DFT results

Fe₂Ni₆Pt (space group C2/m) / r2SCAN+SOC / magneto-crystalline anisotropy energy density K_MCA 0.38 MJ/m³ / magnetocrystalline anisotropy (MCA) 0.031 meV per magnetic atom
FeRh₂Ir₂ (space group Immm) / r2SCAN+SOC / magneto-crystalline anisotropy energy density K_MCA 1.01 MJ/m³ / magnetocrystalline anisotropy (MCA) 0.43 meV per magnetic atom
FrCmSe₄ (space group P4/nbm) / r2SCAN+SOC / magneto-crystalline anisotropy energy density K_MCA -0.16 MJ/m³ / magnetocrystalline anisotropy (MCA) -0.18 meV per magnetic atom
Cs₃Fe₂F₉ (space group P6₃/mmc) / r2SCAN+SOC / magneto-crystalline anisotropy energy density K_MCA 0.022 MJ/m³ / magnetocrystalline anisotropy (MCA) 0.017 meV per magnetic atom
Mn₂CoNi₂PtAl₂ (space group P4̄m2) / r2SCAN+SOC / magneto-crystalline anisotropy energy density K_MCA 0.10 MJ/m³ / magnetocrystalline anisotropy (MCA) 0.013 meV per magnetic atom
Ta3FeN (space group Cmcm) / r2SCAN+SOC / magneto-crystalline anisotropy energy density K_MCA 1.73 MJ/m³ / magnetocrystalline anisotropy (MCA) 0.74 meV per magnetic atom
Ni6RuGa (space group Fmmm) / r2SCAN+SOC / magneto-crystalline anisotropy energy density K_MCA 0.18 MJ/m³ / magnetocrystalline anisotropy (MCA) 0.015 meV per magnetic atom / μ₀H_a 0.78 T / dimensionless magnetic hardness (κ) 0.81 / theoretical (BH)_max 69 kJ/m³
V₂Mn₂Ga (space group I4mm) / r2SCAN+SOC / magneto-crystalline anisotropy energy density K_MCA -0.18 MJ/m³ / magnetocrystalline anisotropy (MCA) -0.020 meV per magnetic atom
NiIr₄CuGa₂ (space group P4/mmm) / r2SCAN+SOC / magneto-crystalline anisotropy energy density K_MCA 0.86 MJ/m³ / magnetocrystalline anisotropy (MCA) 0.57 meV per magnetic atom / μ₀H_a 9.0 T / dimensionless magnetic hardness (κ) 4.31 / theoretical (BH)_max 12 kJ/m³
goethite (FeO(OH)) / r2SCAN+SOC / magneto-crystalline anisotropy energy density K_MCA 0.16 MJ/m³ / magnetocrystalline anisotropy (MCA) 0.036 meV per magnetic atom; vs experiment: magnetic anisotropy constant 0.06 MJ/m³ (α (goethite))
ScCo₂Ni₄ (space group I4/mmm) / r2SCAN+SOC / magneto-crystalline anisotropy energy density K_MCA -0.67 MJ/m³ / magnetocrystalline anisotropy (MCA) -0.059 meV per magnetic atom
TlCrAsO₆ (space group C2) / r2SCAN+SOC / magneto-crystalline anisotropy energy density K_MCA 0.038 MJ/m³ / magnetocrystalline anisotropy (MCA) 0.024 meV per magnetic atom
HfTiAu₄ (space group P4/mmm) / r2SCAN+SOC / magneto-crystalline anisotropy energy density K_MCA 0.52 MJ/m³ / magnetocrystalline anisotropy (MCA) 0.35 meV per magnetic atom
VMoSe₂S₂ (space group P6̄m2) / r2SCAN+SOC / magneto-crystalline anisotropy energy density K_MCA -0.15 MJ/m³ / magnetocrystalline anisotropy (MCA) -0.11 meV per magnetic atom
CaMnZnP (space group P4/nmm) / r2SCAN+SOC / magneto-crystalline anisotropy energy density K_MCA 0.18 MJ/m³
Ni₂IrCu (space group Cmmm) / r2SCAN+SOC / magneto-crystalline anisotropy energy density K_MCA 1.62 MJ/m³ / magnetocrystalline anisotropy (MCA) 0.16 meV per magnetic atom / μ₀H_a 13 T / dimensionless magnetic hardness (κ) 4.45 / theoretical (BH)_max 20 kJ/m³
MnNiIr₂ (space group I4̄m2) / r2SCAN+SOC / magneto-crystalline anisotropy energy density K_MCA 12.2 MJ/m³ / magnetocrystalline anisotropy (MCA) 4.0 meV per magnetic atom
FeAuI4 (space group I-4) / r2SCAN+SOC / magneto-crystalline anisotropy energy density K_MCA 0.21 MJ/m³ / magnetocrystalline anisotropy (MCA) 0.29 meV per magnetic atom
Gd₂GeCl₂ (space group P3̄m1) / r2SCAN+SOC / magneto-crystalline anisotropy energy density K_MCA 0.051 MJ/m³ / magnetocrystalline anisotropy (MCA) 0.021 meV per magnetic atom
AcSnRuO₆ (space group P3̄1c) / r2SCAN+SOC / magneto-crystalline anisotropy energy density K_MCA 0.21 MJ/m³ / magnetocrystalline anisotropy (MCA) 0.17 meV per magnetic atom
VRh2Pt3 (space group Fddd) / r2SCAN+SOC / magneto-crystalline anisotropy energy density K_MCA 0.49 MJ/m³
MoMnAl₂ (space group P4mm) / r2SCAN+SOC / magneto-crystalline anisotropy energy density K_MCA -0.10 MJ/m³ / magnetocrystalline anisotropy (MCA) -0.036 meV per magnetic atom
Ti₂VAu (space group P4/mmm) / r2SCAN+SOC / magneto-crystalline anisotropy energy density K_MCA -0.12 MJ/m³ / magnetocrystalline anisotropy (MCA) -0.047 meV per magnetic atom
HfMnAs2 (space group P-6m2) / r2SCAN+SOC / magneto-crystalline anisotropy energy density K_MCA -0.31 MJ/m³ / magnetocrystalline anisotropy (MCA) -0.15 meV per magnetic atom